Simulation summary

Within HSE06, orthorhombic strontium niobium oxide SrNb2O4 (space group Pbcm) is found to have a calculated minimum vertical gap between the valence and conduction bands of 2.22 eV.

rhombohedral Co10Ge3O16 (space group R-3m) was studied in r2SCAN, where its density equals 6.02 g cm⁻³, its formation energy with respect to competing phases equals 37 meV atom⁻¹ and its cohesive energy equals 4.95 eV atom⁻¹.